First-principles data

compound & case & theory & remark & result \\
\hline
interfacial N dangling bond backed by two Si and one Al, with H added, in Si$_{3}$N$_{4}$ on the polar faces of Al$_{0.25}$Ga$_{0.75}$N & 1.1 Å into the a-Si$_{3}$N$_{4}$ layer from interface 1 with the (0001) metal face of Al$_{0.25}$Ga$_{0.75}$N & r2SCAN & one site in one model; the carrier is trapped on other atoms nearby; a lower structure may be missing; not checked against measurements & H dissociation energy to an interstitial site 5.7 Å into a-Si$_{3}$N$_{4}$, E$_{F}$ at the Al$_{0.25}$Ga$_{0.75}$N VBM (positive if bound) 0.30 eV \\
gallium monophosphide (GaP) & (H$_{\mathrm{i}}$ + V$_{\mathrm{P}}$) complex, charge +1, spin 1/2, about Cs symmetry, nucleus: Ga with 3 P at 2.31 to 2.32 Å, 4.03 Å from the atom with the most spin, mean of 2 alike & DD-PBE0 on HSE06 geometries & this charge is never the stable one; the isotropic part lacks core polarization & A$_{iso}$(⁶⁹Ga) 61.2 MHz; anisotropic part (A∥ − a$_{iso}$)/2 of the ⁶⁹Ga hyperfine interaction 17.0 MHz \\
adsorbate-free Mo(110) & band of the C-H stretch of CH2 bonded to two Mo and O (the higher in wavenumber of 2 such; one mode per cell) at the reacting site after the step OMe* → H2C=O* + H* (earlier: OMe is adsorbed alone), computational cell 1.1 nm² in area & r²SCAN+rVV10 & not checked against measurements; the product may have lower forms & per-cell infrared absorption intensity for light polarized normal to the surface 0.0 km/mol \\
baddeleyite (zirconium(IV) oxide) & (Sr$_{\mathrm{Zr}}$ + Si$_{\mathrm{Zr}}$) complex, charge -1, spin 1/2, about C1 symmetry, nucleus: Zr with 7 O at 2.03 to 2.24 Å, 2.21 Å from the atom with the most spin & DD-PBE0 on HSE06 geometries & this charge is never the stable one; the isotropic part is numerically unsure by about 3 MHz; the isotropic part lacks core polarization & isotropic hyperfine parameter a for zirconium-91 7.08 MHz \\